DFT results

ReMn5Pt2 in Amm2 was studied in MACE-MPA-0 (machine-learned potential) (remark: without LO-TO splitting), where its top optical phonon equals 212 cm⁻¹.

Ba2HfPbO6 in P4/mmm (at 8 GPa) was studied in PW91, where its volume equals 14.9 Å³ per atom.